DFT results

When MnAl (τ, P4/mmm) is measured, the ordered moment is 1.94 μB (for Mn). With BLYP, we obtain for tetragonal manganese aluminum in P4/mmm a near-Fermi-level density of states (DOS, window half-width ≈ 0.2 eV) of 0.536 states/eV per atom, a mean magnitude of the group velocity on the Fermi surface of 4.712 10⁵ m/s, a spin polarization near the Fermi level of -39.65 % and a maximum atom-resolved spin moment of 2.205 μ_B. Calculations on orthorhombic Ni₅PtPd₂ in Cmmm with r²SCAN yield a near-Fermi-level density of states (DOS, window half-width ≈ 0.2 eV) of 1.254 states/eV per atom, a spin polarization near the Fermi level of -76.57 % and a maximum atom-resolved spin moment of 0.893 μ_B. Calculations on CoPd4Sn5 in P4/mmm with PBEsol yield a near-Fermi-level density of states (DOS, window half-width ≈ 0.2 eV) of 0.580 states/eV per atom. Calculations on CsCl-type CoTi with LDA yield a near-Fermi-level density of states (DOS, window half-width ≈ 0.2 eV) of 1.302 states/eV per atom, a mean magnitude of the group velocity on the Fermi surface of 3.388 10⁵ m/s and a maximum atom-resolved spin moment of 0.000 μ_B. With TM, we obtain for rhombohedral Al₂SiSe in R3̄m a near-Fermi-level density of states (DOS, window half-width ≈ 0.2 eV) of 0.299 states/eV per atom and a mean magnitude of the group velocity on the Fermi surface of 9.105 10⁵ m/s. Measurements on HgS (cinnabar, P3121) find a longitudinal speed of sound of 2.4 km/s. Calculations on rock-salt HgS in Fm-3m with r2SCAN+D3(BJ) yield a near-Fermi-level density of states (DOS, window half-width ≈ 0.2 eV) of 0.430 states/eV per atom, a mean magnitude of the group velocity on the Fermi surface of 5.321 10⁵ m/s, an arithmetic mean of the Voigt and Reuss shear moduli of 18.79 GPa, an E_Hill of 52.34 GPa, a Poisson's ratio (Hill) of 0.393 and an aggregate compressional wave velocity V_P of 3.384 km/s. With WC, we obtain for orthorhombic Ti₃HfGe₄ in Pmmm a near-Fermi-level density of states (DOS, window half-width ≈ 0.2 eV) of 0.527 states/eV per atom. Calculations on tetragonal AlZn₂Hf₅ in I4/mmm with r2SCAN+SOC yield a near-Fermi-level density of states (DOS, window half-width ≈ 0.2 eV) of 0.852 states/eV per atom. Calculations on AgSn2InTe4 in P2/m (-1.5% biaxial strain in the (100) plane) with PBEsol yield a near-Fermi-level density of states (DOS, window half-width ≈ 0.2 eV) of 0.390 states/eV per atom, a strain energy of 2.742 meV per atom and an average in-plane normal stress (+ tensile, − compressive) of -0.948 GPa. With LDA, we obtain for cubic SnTa₃ in Pm3̄n a near-Fermi-level density of states (DOS, window half-width ≈ 0.2 eV) of 1.215 states/eV per atom. With PBEsol, we obtain for tetragonal BaSbTe₂F in P4/mmm a near-Fermi-level density of states (DOS, window half-width ≈ 0.2 eV) of 0.029 states/eV per atom, an arithmetic mean of the Voigt and Reuss shear moduli of 23.64 GPa, an E_Hill of 61.05 GPa, a C11 of 111.9 GPa, a C12 of 18.67 GPa and a C13 of 16.33 GPa. Calculations on perovskite-type Mn₄C with LDA (remark: doubtful: the run may have ended in a false, metastable or unconverged electronic or spin state) yield a near-Fermi-level density of states (DOS, window half-width ≈ 0.2 eV) of 1.289 states/eV per atom and a maximum atom-resolved spin moment of 0.000 μ_B. With HSE06, we obtain for cubic NiPt₇ in Fm3̄m (remark: doubtful: the run may have ended in a false, metastable or unconverged electronic or spin state) a near-Fermi-level density of states (DOS, window half-width ≈ 0.2 eV) of 0.736 states/eV per atom, a spin polarization near the Fermi level of -50.66 % and a maximum atom-resolved spin moment of 1.294 μ_B. Calculations on monoclinic PtCo₂Ti₃Si₃ in Cm with PBEsol yield a near-Fermi-level density of states (DOS, window half-width ≈ 0.2 eV) of 0.698 states/eV per atom. With r²SCAN, we obtain for monoclinic Sc₄PSeS₂ in P2/m ((100) biaxial strain, ε_∥ = +2%, ε_⊥ = 0) a near-Fermi-level density of states (DOS, window half-width ≈ 0.2 eV) of 0.458 states/eV per atom, a strain energy of 9.658 meV per atom and an average in-plane normal stress (+ tensile, − compressive) of 4.127 GPa. Calculations on monoclinic Ta₂Zr₂C₃ in C2/m (at 3 GPa) with OFR2 yield a near-Fermi-level density of states (DOS, window half-width ≈ 0.2 eV) of 0.291 states/eV per atom.